{"formula": "Y5Rh6In", "sg": "Immm", "xc": "r2SCAN meta-GGA", "plasma frequency [eV]": 3.62, "rms Fermi velocity [×10⁵ m/s]": 4.92, "resistivity times mean free path [×10⁻¹⁶ Ω m²]": 20.0, "lowest plasma frequency [eV]": 3.19, "highest plasma frequency [eV]": 3.95, "resistivity times mean free path along best axis [×10⁻¹⁶ Ω m²]": 17.2}
{"formula": "La7Sb", "sg": "Fm-3m", "xc": "r2SCAN meta-GGA", "plasma frequency [eV]": 3.06, "rms Fermi velocity [×10⁵ m/s]": 3.84, "resistivity times mean free path [×10⁻¹⁶ Ω m²]": 21.6}
{"formula": "Ca-Y-Al compound CaY₂Al₂", "sg": "P4/mbm, No. 127", "xc": "r2SCAN meta-GGA", "plasma frequency [eV]": 2.58, "rms Fermi velocity [×10⁵ m/s]": 3.42, "resistivity times mean free path [×10⁻¹⁶ Ω m²]": 27.9, "lowest plasma frequency [eV]": 1.85, "highest plasma frequency [eV]": 3.62, "resistivity times mean free path along best axis [×10⁻¹⁶ Ω m²]": 16.0}
{"formula": "Ba-Pd-Ag-Sn compound Ba₂PdAg₃Sn₄", "sg": "P4̄m2, No. 115", "xc": "r2SCAN meta-GGA", "plasma frequency [eV]": 4.56, "rms Fermi velocity [×10⁵ m/s]": 6.76, "resistivity times mean free path [×10⁻¹⁶ Ω m²]": 16.9, "lowest plasma frequency [eV]": 2.37, "highest plasma frequency [eV]": 5.33, "resistivity times mean free path along best axis [×10⁻¹⁶ Ω m²]": 12.6}
{"formula": "strontium copper silicide (Sr₂Cu₃Si₂)", "sg": "C2/m, No. 12", "xc": "r2SCAN meta-GGA", "plasma frequency [eV]": 3.89, "rms Fermi velocity [×10⁵ m/s]": 5.11, "resistivity times mean free path [×10⁻¹⁶ Ω m²]": 17.9, "lowest plasma frequency [eV]": 2.86, "highest plasma frequency [eV]": 4.99, "resistivity times mean free path along best axis [×10⁻¹⁶ Ω m²]": 11.9}
{"formula": "Mg-Cu-Zn compound Mg₃CuZn₂", "sg": "Cmcm, No. 63", "xc": "r2SCAN meta-GGA", "plasma frequency [eV]": 6.24, "rms Fermi velocity [×10⁵ m/s]": 9.61, "resistivity times mean free path [×10⁻¹⁶ Ω m²]": 12.8, "lowest plasma frequency [eV]": 5.54, "highest plasma frequency [eV]": 6.63, "resistivity times mean free path along best axis [×10⁻¹⁶ Ω m²]": 11.4}
{"formula": "yttrium palladium selenide (Y₄PdSe₃)", "sg": "Cmmm, No. 65", "xc": "r2SCAN meta-GGA", "plasma frequency [eV]": 2.85, "rms Fermi velocity [×10⁵ m/s]": 3.98, "resistivity times mean free path [×10⁻¹⁶ Ω m²]": 25.4, "lowest plasma frequency [eV]": 2.54, "highest plasma frequency [eV]": 3.28, "resistivity times mean free path along best axis [×10⁻¹⁶ Ω m²]": 19.6}
{"formula": "V₄AuC₂S", "sg": "P6̄m2, No. 187", "xc": "r2SCAN meta-GGA", "plasma frequency [eV]": 3.36, "rms Fermi velocity [×10⁵ m/s]": 2.61, "resistivity times mean free path [×10⁻¹⁶ Ω m²]": 13.0, "lowest plasma frequency [eV]": 2.66, "highest plasma frequency [eV]": 3.66, "resistivity times mean free path along best axis [×10⁻¹⁶ Ω m²]": 10.9}